Calculated properties

compound & symmetry & case & method & remark & result \\
\hline
SrLa4Ag5 & - & (110) film, about 8 Å thick, with Au for the outermost Ag & DFT (PBEsol) & - & mean distance to the closest neighbouring atom 3.113 Å; geometric thickness (center to center of the outermost atoms) 5.508 Å; distance from a substituent to the closest unsubstituted atom of the slab 2.950 Å \\
Ag8Al & I4/mmm & (100) surface, 8.5 Å film & r2SCAN meta-GGA & - & mean distance to the closest neighbouring atom 2.803 Å; film thickness (nucleus to nucleus) 7.017 Å; smallest interatomic separation 2.769 Å \\
TaMo₂B₂ & P4/mbm & (100)-oriented surface, 12.1 Å film & r2SCAN meta-GGA & - & mean distance to the closest neighbouring atom 2.155 Å; film thickness (nucleus to nucleus) 10.79 Å; smallest interatomic separation 1.787 Å \\
Hg₃STe₂ & Imm2 & (100)-oriented surface, 8.9 Å film & r2SCAN meta-GGA & - & mean distance to the closest neighbouring atom 2.598 Å; film thickness (nucleus to nucleus) 7.459 Å; smallest interatomic separation 2.478 Å \\
Rb2MnHgCl6 & Fm-3m & (100) surface, 10.8 Å film & r2SCAN meta-GGA & not the ground state & mean distance to the closest neighbouring atom 2.635 Å; film thickness (nucleus to nucleus) 10.54 Å; smallest interatomic separation 2.312 Å \\
ScNbCo₂ & P4/mmm & (110)-oriented surface, 4.3 Å film & DFT (PBEsol) & - & mean distance to the closest neighbouring atom 2.401 Å; film thickness (nucleus to nucleus) 2.360 Å; smallest interatomic separation 2.331 Å \\
In₂Se & P-3m1 & (10-11)-oriented surface, 8.9 Å film & r2SCAN meta-GGA & - & mean distance to the closest neighbouring atom 2.826 Å; film thickness (nucleus to nucleus) 7.997 Å; smallest interatomic separation 2.802 Å \\
Au₃In₅Sb & Imm2 & (010)-oriented surface, 13.9 Å film & r2SCAN meta-GGA & - & mean distance to the closest neighbouring atom 2.840 Å; film thickness (nucleus to nucleus) 12.29 Å; smallest interatomic separation 2.781 Å \\
trirutile Ta₂VO₆ & - & (100)-oriented surface, 9.5 Å film & r2SCAN meta-GGA & not the ground state & mean distance to the closest neighbouring atom 1.936 Å; film thickness (nucleus to nucleus) 9.348 Å; smallest interatomic separation 1.811 Å \\
Mg₃YZn₃ & P6₃/m & (0001)-oriented surface, 6.8 Å film & r2SCAN meta-GGA & - & mean distance to the closest neighbouring atom 2.775 Å; film thickness (nucleus to nucleus) 4.775 Å; smallest interatomic separation 2.661 Å \\
HfZr4Zn & P4/mmm & (110) surface, 4.4 Å film & r2SCAN meta-GGA & - & mean distance to the closest neighbouring atom 2.873 Å; film thickness (nucleus to nucleus) 2.122 Å; smallest interatomic separation 2.802 Å \\
Zr₂NbAg & - & slab cut parallel to the (110) plane, about 7 Å thick, with Cd for the outermost Ag & DFT (PBEsol) & - & mean distance to the closest neighbouring atom 2.873 Å; geometric thickness (center to center of the outermost atoms) 4.974 Å; distance from a substituent to the closest unsubstituted atom of the slab 3.027 Å \\
LaScSe₂ & R-3m & (11-20)-oriented surface, 15.9 Å film & r2SCAN meta-GGA & - & mean distance to the closest neighbouring atom 2.774 Å; film thickness (nucleus to nucleus) 14.34 Å; smallest interatomic separation 2.562 Å \\
TbNi2P2 & I4/mmm & (100) surface, 5.7 Å film & DFT (PBEsol) & - & mean distance to the closest neighbouring atom 2.331 Å; film thickness (nucleus to nucleus) 3.997 Å; smallest interatomic separation 2.181 Å \\
PtAg₂Cu₄ & R3m & (11-20)-oriented surface, 5.4 Å film & r2SCAN meta-GGA & - & mean distance to the closest neighbouring atom 2.513 Å; film thickness (nucleus to nucleus) 4.378 Å; smallest interatomic separation 2.406 Å \\
HfZrCoSi₂ & C2/m & (010)-oriented surface, 5.8 Å film & r2SCAN meta-GGA & - & mean distance to the closest neighbouring atom 2.421 Å; film thickness (nucleus to nucleus) 4.082 Å; smallest interatomic separation 2.130 Å \\